cubic La4Pd12Ge (space group Im-3m) by DFT (r2SCAN) => unscreened Drude plasma frequency ħω_p 3.34 eV, lowest-energy plasmon 10.43 eV, percentage of solar radiation absorbed by an opaque slab 51 %, visible light transmittance of a 10 nm film 26 %, ⟨ε2^inter⟩ (800–2500 nm) 23